First-principles data

Crystal  Space group  System  Theory  Result
SbAsTe3  Pnma  -  rVV10  hole mass (harmonic mean over directions) 0.195 m_e; shear modulus (Hill average) 12.27 GPa; Young's modulus (Hill average) 32.22 GPa; Poisson's ratio (Hill average) 0.313
Au4In4Te3Se5  P1  -  GAM  hole mass (harmonic mean over directions) 0.650 m_e; energy of mixing from AuInTe2 and AuInSe2 in the I-42m structure 0.563 meV/atom
GeAsSe  C2/m  -  r2SCAN+D3(BJ)-ATM  hole mass (harmonic mean over directions) 0.424 m_e
InGa3Se3S  Pm  two-dimensional crystal, 2 layers  r2SCAN+D4+SOC  hole mass (harmonic mean over directions) 4.706 m_e